Simulation summary

compound & space group & theory & Debye characteristic temperature from elastic data [K] \\
\hline
HfSc2O5 & Cmcm, orthorhombic & SevenNet-l3i5+D3(BJ) (machine-learned potential) & 470.4 \\
Zn4CdSSe4 & I-4m2, tetragonal & PBEsol & 260.7 \\
ScZrRuAg & P4mm & PBEsol & 284.9 \\
W5Ta2Al & Pm, monoclinic & r2SCAN & 332.7 \\